Computed values

orthorhombic Ni4CuAgPb2 in Pmm2, 1:1 superlattice
functional: GGA-PBEsol
cell volume per atom: 14.3 Å3/atom

monoclinic ordered SrPt2Sn0.5Ge0.5Si in P2_1/m, 2:2 superlattice
functional: GGA-PBEsol
enthalpy of formation: -0.87 eV/atom

chalcopyrite ZnSiP2 in I-42d
functional: HSE06 hybrid DFT
enthalpy of formation: -0.38 eV/atom
experiment: formation enthalpy -123.9 kJ/mol, or -0.321 eV/atom

orthorhombic Ba2Mg4CoPt in Amm2, 1:1 superlattice
functional: mBEEF
density of states within about 0.4 eV of the Fermi energy: 0.562 states/eV per atom
spin polarisation in the vicinity of the Fermi level: -5.60 %
largest local spin magnetic moment μ_spin: 1.669 μB

orthorhombic ordered AlSb0.5As0.5 in Cmmm, 3:3 superlattice
functional: HSE06 hybrid DFT
cell volume per atom: 27.2 Å3/atom

Zr6Ge2N in P-31m
functional: HSE06 hybrid DFT
calculated band-gap energy: 0.00 eV

TiTaRe2Mo2 in Pm, 2 + 2 superlattice
functional: r2SCAN meta-GGA
cell volume per atom: 16.5 Å3/atom

Sb2S2Te, sheet, two layers, turned 180°, S over S
functional: HSE06+D3
lattice parameter along the a axis: 3.992 Å
mean nearest-neighbor separation: 2.754 Å
out-of-plane distance between the outermost atoms: 17.46 Å
center-to-center interlayer distance: 10.59 Å

Cu2CrSbTe4 in R-3m, 1 + 1 superlattice
functional: HSE06 hybrid DFT
net spin moment: 0.38 μB/atom

LaYOs4 in Pmma, 2 + 2 superlattice
functional: HSE06 hybrid DFT
cell volume per atom: 18.5 Å3/atom

delafossite silver gallate in R-3m
functional: GGA-PBEsol
enthalpy of formation: -1.30 eV/atom

orthorhombic PtGe2 (platinum digermanide) in Pnnm
functional: SG4
calculated band-gap energy: 0.00 eV
experiment: band gap 0 eV (metallic, no gap)

trigonal ordered Mo0.5W0.5Al5 in P321, 2:2 superlattice
functional: PET-OMat-S (machine-learned potential)
bulk modulus K: 143 GPa

monoclinic ordered Cs0.5Rb1.5PtBiSb in Cm, 2:2 superlattice
functional: HSE06 hybrid DFT
cell volume per atom: 38.5 Å3/atom

hexagonal SrZrAs2 in P6_3/mmc
functional: r2SCAN meta-GGA
density of states within about 0.4 eV of the Fermi energy: 0.164 states/eV per atom

Al2Ga2Se3STe2 in Cm, 1 + 1 superlattice
functional: GGA-PBEsol
calculated band-gap energy: 1.48 eV